Computed values

- NH3 on GaN(0001) terminated by a 3:1 mix of OH and H2O on the top Ga atoms, coverage 0.95 per nm², intact: RPA@PBEsol//r2SCAN+rVV10 (remark: not checked against measurements; the slab has an unscreened polarization field; the surface is metastable, as it has a lower form; at best metastable, as a reacted form is lower in r2SCAN+rVV10) adsorption energy (negative if bound) -0.42 eV
- gas-phase dissociative electron attachment e⁻ + InMe2(NH2) → InMe(NH2) + CH3⁻: r2SCAN-D4//ωB97X-D3(BJ) (remark: not checked against measurements) thermochemical threshold energy at 0 K 2.57 eV
- *Al(C2H5)3 decomposition to *Al(C2H5)2 + *C2H5 over the Al-terminated (001) facet of θ-phase CuAl2 with C2H5 preadsorbed at 4.1 nm⁻², 1.46 nm² cell: harmonic transition-state theory on rev-vdW-DF2 (remark: this method missed its lab check on clean surfaces' barriers; the layer rearranges into a higher form than its reference, and a lower one may exist; getting through the layer probably has a higher barrier; may be too fast, as any rise to the separated fragments isn't counted) log10 of the reaction probability per collision from the gas (300 °C, if the layer doesn't block it) -4.3
- amorphous indium gallium zinc oxide with an atomic ratio of In:Ga:Zn = 3:1:2, O atom (bonded to 2 In, 1 Ga and 1 Zn; 3.61 Å from the defect) at interstitial H (charge -1; as H on metal; nearest metals In at 1.7 Å, Ga at 1.9 Å, Zn at 2.9 Å, Ga at 3.0 Å and Ga at 3.2 Å): r2SCAN (remark: such values missed their lab check; a learned potential made the glass; usually not the lowest form at this charge) quadrupole coupling C_Q of ¹⁷O 3.09 MHz, field-gradient asymmetry η 0.34
- amorphous indium gallium zinc oxide with an atomic ratio of In:Ga:Zn = 1:2:1, O atom (bonded to 2 Ga and 1 Zn; 3.02 Å from the defect) at an O vacancy (charge +2; the missing O was bonded to 3 Ga; nearest metals Ga at 2.5 Å, Ga at 2.7 Å, Ga at 3.3 Å, Zn at 3.3 Å and Zn at 3.4 Å): r2SCAN (remark: not checked against measurements; a learned potential made the glass; includes a lasting rearrangement of the glass; without the cell's charged background, about 0.2 eV higher per unit of positive charge; with the core hole its sign may differ) initial-state O 1s binding-energy shift (relative to its element's mean in the defect-free film) 0.41 eV, initial-state O 1s binding-energy shift (relative to the same atom without the defect) 0.32 eV
- t-ZrO2, Ga dopant on a Zr site (GaZr), with the pure elements as reservoirs: rev-vdW-DF2 with HSE06 band edges (remark: not checked against measurements) formation energy with Fermi level in mid gap 5.46 eV, most stable charge with Fermi level in mid gap -1 e
- amorphous Ga-Zn oxide (Ga:Zn = 1:2), Zn atom (neighbours O at 1.92, 1.97, 2.04 and 2.05 Å; nearest metal Zn at 2.87 Å; 4.65 Å from the defect) at an O vacancy (charge +1; the missing O was bonded to 2 Ga and 2 Zn; nearest metals Zn at 1.7 Å, Ga at 1.8 Å, Ga at 2.2 Å, Zn at 2.9 Å and Ga at 3.6 Å): HSE06 on r2SCAN geometries (remark: a learned potential made the glass; this form is never the stable one in HSE06) net s spin on the atom (in its PAW sphere) 0.003 electrons, net p spin on the atom (in its PAW sphere) 0.003 electrons, net d spin on the atom (in its PAW sphere) 0.001 electrons
- methylated amorphous SiO2 (a model of SiOCH), with 2.8 Si-CH3 and 1.4 OH per nm², reaction C-H* + RuO4 → C-(RuO4·H)* at a full inhibitor layer of 1,3-dimethylimidazol-2-ylidene (bound by IMe + H* → C5H9N2*; 0.7 per nm²), 1.45 nm² cell: rev-vdW-DF2//r2SCAN+rVV10 (remark: not checked against measurements; one patch of a glass that a learned potential made; the slab may have a lower form) reaction energy (from the separated reactants to the adsorbed products) -0.69 eV
- polycrystalline C54 TiSi2 interconnect line with no liner, trench twice as deep as wide, 295 K, diffuse walls, grains as long as the conductor is wide: r2SCAN + a Boltzmann-Landauer line model (remark: not checked against measurements; some of the line model's inputs missed their lab checks) total resistivity (8 nm wide trench) 48.2 μΩ cm, total resistivity (10 nm wide trench) 40.7 μΩ cm, total resistivity (15 nm wide trench) 30.7 μΩ cm, total resistivity (20 nm wide trench) 25.7 μΩ cm, total resistivity (50 nm wide trench) 16.8 μΩ cm
- antiparallel bilayer of WSi2N4 in AbBcBbA CbBaBbC stacking, sites lettered from the bottom, anions in capitals: LDA (remark: not checked against measurements) energy relative to AbBcBbA BaAcAaB stacking 40.28 meV per unit cell, interlayer spacing between the facing atomic planes 3.187 Å, interlayer shear mode of rigid layers 5.6 cm-1, interlayer breathing mode of rigid layers 19.6 cm-1
- polar Pca2₁ phase of ZrO2 with 3.12 cat.% Zn and compensating vacancies on 1.56% of O sites, (111) film at +2% biaxial strain, one quasi-random Zr31ZnO63 cell, single domain, axis 1 the long one and 3 along the polarization as counted from fluorite: PBEsol (remark: not checked against measurements) elastic constant C11 264 GPa, elastic constant C22 343 GPa, elastic constant C33 349 GPa, elastic constant C23 112 GPa, elastic constant C13 77 GPa, elastic constant C12 96 GPa
- the transition state of the gas-phase abstraction SiH(N(CH3)2)3 + H → Si(N(CH3)2)3 + H2, doublet path: ωB97X-D3(BJ) Si-H distance (breaking bond) 1.65 Å, Si-H Mayer bond order (breaking bond) 0.69, H-H distance (forming bond) 1.09 Å, H-H Mayer bond order (forming bond) 0.25